Computed values

## MgAl₂Se₄ (space group I4̄)
r2SCAN+rVV10 results
basal-plane hole effective mass: 2.4 mₑ
c-axis hole effective mass: 1.8 mₑ

## KSbSe2 (space group P-1)
r2SCAN+rVV10 results
hole mass 7° off [111]: 1.5 mₑ
hole mass mh at 16° off the b-axis: 4.4 mₑ
mh at 18° to [100]: 6.5 mₑ